Simulation summary

formula & symmetry & case & functional & remark & result \\
\hline
trigonal AgPt$_{2}$Mg$_{6}$ (10-10) & P-3m1 & d$_{slab}$ = 8.0 Å & DFT-r2SCAN & doubtful & density of states within about 0.2 eV of the Fermi energy 0.352 states/eV per atom \\
cubic ThMg$_{2}$ & Fd-3m & K on the Th site (K$_{Th}$), site fraction 1/8 & TM & doubtful: it includes the strain energy of another functional's geometry & ΔE$_{sub}$ 1.32 eV \\
monoclinic AuCs$_{4}$HCl$_{2}$ & P2/m & Se on the Cl site (Se$_{Cl}$) (site 1 of 2), site fraction 1/8 & TASK & - & cell spin magnetic moment 1.005 Bohr magnetons \\
trigonal Mo$_{3}$NbSe$_{4}$Te$_{4}$ & P3m1 & - & MS0 & - & density of states within about 0.4 eV of the Fermi energy 0.331 states/eV per atom \\